Computed values

InGaZnO4 (amorphous), O atom (bonded to 3 In at 2.08 to 2.14 Å), no defects, quench #4 | LAK on r2SCAN geometries (remark: such values missed their lab check; a learned potential made the glass) | oxygen-17 quadrupolar coupling C_Q 4.15 MHz